Calculated properties

PBEsol predicts that the HgTm (110) surface (space group #221) (5.2 Å thick film) has a N(E) within ~0.2 eV of E$_F$ of 5.000 states/eV per atom, a spin polarization around the Fermi energy of -85.07 % and a maximum spin magnetic moment on a single atom of 1.208 μ_B.